Crystal	Symmetry	Case	Method	Remark	Result
Nb2PdSi2	C2/m	-	r2SCAN	metallic, and in good metals electrons carry most of the heat	bulk over shear modulus 2.32; longitudinal sound speed 6.45 km/s; transverse sound speed 3.38 km/s; mean sound speed 3.78 km/s; Debye temperature 452 K; minimum lattice thermal conductivity 1.2 W/(m K)
Ba9Nb2OCN10	P-1	-	r2SCAN	-	elastic constant (C44) 27.0 GPa; elastic constant (C55) 27.3 GPa; elastic constant (C66) 20.8 GPa; elastic constant (C14) 1.1 GPa; elastic constant (C15) -0.4 GPa; elastic constant (C16) -3.2 GPa
Nb2AgF12	P-1	-	r2SCAN+rVV10	-	net moment 0.07 μB/atom
Nb2Ba3O7	Cmmm	-	r2SCAN+rVV10	-	interband ε2 (3 eV) 0.42; interband ε2 (5 eV) 2.4
La4CoO8	Cmmm	-	r2SCAN + SOC	-	magnetic anisotropy constant 0.18 MJ/m³; magnetic anisotropy energy 0.20 meV per magnetic atom; spin magnetisation 0.06 T
C5H4MgN2O5	P2_1	-	r2SCAN+rVV10	-	nearest neighbours (O–H) 0.97 Å; nearest neighbours (N–H) 1.03 Å; nearest neighbours (C–H) 1.08 Å; nearest neighbours (C–O) 1.25 Å; nearest neighbours (C–N) 1.32 Å; nearest neighbours (Mg–O) 2.03 Å
antiperovskite Ca3GeN	-	-	r2SCAN	metallic, and in good metals electrons carry most of the heat	bulk over shear modulus 1.42; longitudinal sound speed 6.13 km/s; transverse sound speed 3.69 km/s; mean sound speed 4.08 km/s; Debye temperature 434 K; minimum lattice thermal conductivity 0.96 W/(m K)
Nb3SeI3Br4	P3m1	-	r2SCAN+rVV10 shifted to the HSE06 gap	-	refractive index at long wavelengths 2.80; electronic permittivity 7.86; refractive index at 589 nm 3.22; birefringence at long wavelengths 0.446; birefringence at 589 nm 0.188; onset of direct absorption at 1 per μm 1.48 eV
Ba6Sb2PN	P2_1/c	-	r2SCAN+rVV10	-	shear modulus 14.5 GPa; Young's modulus 38.2 GPa; Poisson ratio 0.31; density 4.92 g/cm³; hydrostatic bulk modulus 34.1 GPa; universal anisotropy index 0.57
MnCa3Sr4O8	R-3m	-	r2SCAN+U	-	nearest neighbours (Mn–O) 2.39 Å; nearest neighbours (Ca–O) 2.42 Å; nearest neighbours (Sr–O) 2.52 Å
La2CaSbN	P4/mmm	-	r2SCAN+rVV10	-	mean Bader charge (Ca) 1.31 e; mean Bader charge (La) 1.30 e; mean Bader charge (Sb) -2.01 e; mean Bader charge (N) -1.90 e
PtRb2Br3Cl	Amm2	-	r2SCAN + SOC	-	valence spin splitting 0.00 meV; valence spin splitting coefficient α 0.05 eV Å; conduction spin splitting 0.00 meV
SnHfCa2N4	P2/m	-	r2SCAN	-	nearest neighbours (Hf–N) 2.23 Å; nearest neighbours (Sn–N) 2.24 Å; nearest neighbours (Ca–N) 2.44 Å
ZnIrRhSc	Pmmm	-	r2SCAN	-	electrons per atom (filled shells, Zn 3d) 10; band centre from the Fermi level (filled shells, Zn 3d) -6.82 eV
EuI2O6	C2/c	-	r2SCAN	-	energy of formation -1.10 eV/atom
PbTl2SiTe4	I-42m	-	r2SCAN+rVV10	-	nearest neighbours (Si–Te) 2.55 Å; nearest neighbours (Pb–Te) 3.13 Å; nearest neighbours (Tl–Te) 3.41 Å
KTe3O6F	R-3	-	r2SCAN	-	electron density of states mass 4.3 m_e; effective density of conduction states at 300 K 2.2e+20 per cm³; distance to the next conduction band 0.28 eV; hole mass 2.4 m_e; hole density of states mass 4.0 m_e; effective density of valence states at 300 K 2e+20 per cm³
Ir5Ru3	Pmm2	193Ir nuclear gamma resonance (NGR) spectrum	r2SCAN	-	mean isomer shift against Ir metal 0.24 mm/s
TlPd3K2	R-3m	-	r2SCAN	-	mean Bader basin volume (K) 18.2 Å³; mean Bader basin volume (Pd) 23.8 Å³; mean Bader basin volume (Tl) 24.5 Å³
Cu3O5B	P2_1/c	-	r2SCAN	-	bulk modulus 68 GPa
CuLi2O2F	C2/m	-	r2SCAN	-	mean electron mass 2.00 m_e
C10H10O5Pb	P-1	-	HSE06	-	computed band gap 4.67 eV
RhTi2Si2	C2/m	-	r2SCAN	-	mean interband ε2 from 800 to 2500 nm 34
Pt9Cr2Mo	P4/mmm	-	r2SCAN	-	states at the Fermi level 1.03 per eV per atom